Computed values

Ruddlesden-Popper Ba2SnO4 in I4/mmm (+1.6% biaxial strain in the (001) plane) was studied in r²SCAN, where its softest optical mode frequency at q = 0 (negative if unstable) equals 85.90 1/cm, its ε∞ (isotropic average) equals 3.995, its directionally averaged long-wavelength refractive index equals 1.999 and its optical anisotropy Δn (ne − no) equals 0.028.